At the hybrid DFT (HSE06) level, Ca2Co2Ge2C (C2/m) shows a computed band gap of 0.00 eV.
According to hybrid DFT (HSE06), KCuAl2Se4 (I-4) has a computed band gap of 2.15 eV.
According to DFT (r2SCAN), ordered MgS0.5Te0.5 (R3m) (ε_biax = +3% in the (0001) plane) has an energy relative to the unstrained cell of 12.60 meV/atom and a mean in-plane stress, positive in tension of 2.365 GPa.
In experiments on ZnS (phase not stated), the electronic permittivity is 5.2 and the refractive index is 2.35 (nominal, over 0.4-20 um). In experiments on ZnS (wurtzite, P63mc), the size of the birefringence is 0.004 (single crystal, at 1400 nm). According to r2SCAN+D3(BJ), ZnS (P3m1) has a mean electronic relative permittivity of 5.408, a long-wavelength refractive index (mean over directions) of 2.326 and a birefringence (extraordinary less ordinary index) of 0.011.
According to rVV10, AuTlBr4 (C2/m) has a volume of 33.0 Å³ per atom.
According to optB88-vdW, Li4TeSeS4 (C2/m) has a formation energy of -0.85 eV per atom.
According to DFT (PBEsol), CuNb2S5O (P1) has a density of states within about 0.2 eV of the Fermi level of 0.285 states/eV per atom.
According to hybrid DFT (HSE06), Cs2CaMgP2 (P-4m2) has a computed smallest direct gap of 2.278 eV.
According to PET-OMat-S (machine-learned potential), SrPdAl3 (I4mm) has a shear modulus (Hill average) of 30.50 GPa, a Young's modulus (Hill average) of 79.47 GPa, an elastic constant C11 of 101.6 GPa, an elastic constant C12 of 39.16 GPa, an elastic constant C13 of 55.22 GPa and an elastic constant C33 of 105.1 GPa.
At the DFT (PBEsol) level, CsVN2 (Fd-3m) (remark: doubtful: two programs disagree under PBEsol) shows a mean electronic relative permittivity of 15.82 and a long-wavelength refractive index (mean over directions) of 3.978.
According to DFT (r2SCAN), Ag2AlInO4 (C2/m) has a formation energy of -1.69 eV per atom.
According to DFT (PBEsol), Sr2Pt2Al (Immm) has an electron-phonon coupling constant λ of 0.313 and an electrons' mean free path at 300 K of 10.50 nm.
According to DFT (r2SCAN), HP-LaPdSn has a lattice constant a of 7.700 Å, a lattice constant c of 4.214 Å, a density of 8.380 g/cm³, a mean distance to the nearest neighbour of 2.962 Å, a shortest distance from La to its first shell of neighbours of 3.132 Å and a longest distance from La to its first shell of neighbours of 3.491 Å.
At the DFT (PBEsol) level, ordered AlAs0.25P0.75 (Pmm2) (remark: without LO-TO splitting) shows a highest zone-center phonon of 434 cm⁻¹.
At the DFT (r2SCAN) level, Sc2CuSn (P4/mmm) shows a volume of 19.7 Å³ per atom.
According to TPSS, PdCu6Zn (P4/mmm) has a density of states within about 0.2 eV of the Fermi level of 0.300 states/eV per atom.
According to rev-vdW-DF2, MgIrCuAl (F-43m) has a density of states within about 0.2 eV of the Fermi level of 0.352 states/eV per atom, a mean Fermi velocity of 8.152 10⁵ m/s, a shear modulus (Hill average) of 47.11 GPa, a Young's modulus (Hill average) of 127.3 GPa, an elastic constant C11 of 165.5 GPa and an elastic constant C12 of 131.2 GPa.
At the GW (G₀W₀@HSE06) level, ZrHfGeS6 (P3m1) (lattice parameters set to ZrTiGeS6 values) shows a computed band gap of 1.35 eV.
At the DFT (PBEsol) level, Cd4Al3GaAs4O4 (P1) shows a shear modulus (Hill average) of 25.31 GPa, a Young's modulus (Hill average) of 68.43 GPa, a Poisson's ratio (Hill average) of 0.352, a longitudinal speed of sound in a polycrystal of 4.551 km/s and a transverse speed of sound in a polycrystal of 2.176 km/s.
At the DFT (r2SCAN) level, PtPd6Au (Fm-3m) shows a volume of 15.2 Å³ per atom.
At the DFT (r2SCAN) level, GaAl5N5P (R3) shows a transverse speed of sound in a polycrystal of 5.371 km/s and an elastic Debye temperature of 777.5 K.
At the MACE-MPA-0 (machine-learned potential) level, Y4AsBiSb2 (Cmmm) (-2.4% biaxial strain in the (001) plane) shows a volume of 28.2 Å³ per atom.
At the r2SCAN+D3(BJ) level, Ta2AgBr12 (P-1) shows a density of states within about 0.4 eV of the Fermi level of 0.288 states/eV per atom.
According to mBJ, AgPN2 (I-42d) (external pressure of 8 GPa) has a computed band gap of 3.07 eV.